Calculated properties

InZnRhZr (F4̄3m, no. 216), neutral Rh vacancy, 32-atom cell, chemical potentials of the pure elements / DFT-LDA / formation energy E_f: 1.98 eV
Ta8V (I4/mmm), (110) surface, 13.8 Å film / r²SCAN / surface energy: 2.52 J/m^2
SnMnFe₂N (P4/mmm, no. 123) / WC / density of electronic states g(E) within roughly 0.4 eV on either side of the Fermi level: 0.948 states/eV per atom / DOS spin polarization near EF: -8.85 % / largest atomic spin magnetic moment: 2.056 Bohr magnetons
YLa₄Se₅(001) surface (I4/m, no. 87), film 6.0 angstroms in thickness / r2SCAN+SOC / density of electronic states g(E) within roughly 0.2 eV on either side of the Fermi level: 0.414 states/eV per atom
CuGeP₂, (110) film, thickness ≈ 8 Å, indices referred to the ordered cell, As substituted for the outermost P / GGA-PBEsol / density of electronic states g(E) within roughly 0.2 eV on either side of the Fermi level: 0.323 states/eV per atom
B2 MnPd (Pm-3m), Ag substituting for Mn, 25% Ag / v2-sregTM (remark: not the ground state) / density of electronic states g(E) within roughly 0.4 eV on either side of the Fermi level: 0.393 states/eV per atom / DOS spin polarization near EF: -31.89 % / total magnetization of the cell: 13.73 Bohr magnetons / largest atomic spin magnetic moment: 4.039 Bohr magnetons
La2BiTe (I41/amd), neutral La interstitial, 32-atom cell / r2SCAN+SOC / density of electronic states g(E) within roughly 0.4 eV on either side of the Fermi level: 0.588 states/eV per atom
Bi₃GaAg₃S₈ (R3̄m, no. 166), neutral O interstitial defect, 30-atom cell, chemical potentials of the pure elements / r2SCAN+D3(BJ)-ATM / formation energy E_f: -0.60 eV